Simulation summary

Formula & Symmetry & System & Theory & Remark & Result \\
\hline
4H-carborundum & P6_3mc, No. 186 & Al-C pair (Al(Si)–C(Si)), 4H polytype, charge 0, spin 1/2, on the quasi-cubic site of Si and the quasi-cubic site of Si, about C1 symmetry, nucleus: C with 1 C at 1.59 Å, 2 Si at 1.94 Å and 1 Al at 2.16 Å, with the most spin & DD-PBE0 on HSE06 geometries & - & ¹³C Fermi contact term a 34.1 MHz; dipolar part of the ¹³C hyperfine interaction, (A∥ − A_iso)/2 34.7 MHz; net spin within the atom's Voronoi cell 0.354 electrons \\
C & Fd-3m & As on C's site next to N on C's site, charge +1, spin 1/2, about Cs symmetry, nucleus: C with 4 C at 1.48 to 1.55 Å, 1.48 Å from the atom with the most spin, mean of 2 alike & r2SCAN on HSE06 geometries & in a test radical the isotropic part was over 25% off the all-electron value & ¹³C Fermi contact term a -27.6 MHz; dipolar part of the ¹³C hyperfine interaction, (A∥ − A_iso)/2 1.10 MHz \\